Computed values

DFT-PBEsol run on tetragonal BaCsCl3 (#127) finished: incompressibility = 19 GPa
DFT-HSE06 run on Pd5AuIn2 (I4/mmm) (remark: doubtful: the average over energy may be far from the value at the Fermi level itself, and can even change the other way) finished: density of states within about 0.2 eV of the Fermi energy = 0.249 states/eV per atom
DFT-PBEsol run on triclinic ZnMgSi2Sb3P (#1), +1.6% uniaxial strain along [001] (remark: without LO-TO splitting) finished: highest Γ-point phonon frequency = 419 cm⁻¹
DFT-PBEsol run on tetragonal NiAg2Sr2O2Se2 (#139) finished: atomic volume = 17.4 Å3/atom